- TaRh2Ru (P4/mmm), in the unit cell of TaRh2Ni: PBEsol density of states within about 0.2 eV of the Fermi level 0.726 states/eV per atom, mean Fermi velocity 5.055 10⁵ m/s, Drude plasma energy (mean over directions) 6.505 eV, Drude plasma energy (in the basal plane) 6.297 eV, Drude plasma energy (along c) 6.902 eV, resistivity times mean free path, ρλ (mean over directions) 6.674 10⁻¹⁶ Ω m²
- MnCuAl (P4/nmm): SevenNet-0 (machine-learned potential) lowest optical phonon at the zone centre (negative if imaginary) 130.9 cm⁻¹
- Ta2CrMn2Co (C2/m): r2SCAN density of states within about 0.4 eV of the Fermi level 1.155 states/eV per atom, shear modulus (Hill average) 106.2 GPa, Young's modulus (Hill average) 281.5 GPa, Poisson's ratio (Hill average) 0.326, longitudinal speed of sound in a polycrystal 5.732 km/s, transverse speed of sound in a polycrystal 2.914 km/s
- hcp hafnium, -0.5% isotropic strain within the (10-10) plane: PET-MAD-S 1.6 (machine-learned potential) energy relative to the unstrained cell 0.613 meV/atom, mean in-plane stress, positive in tension -0.855 GPa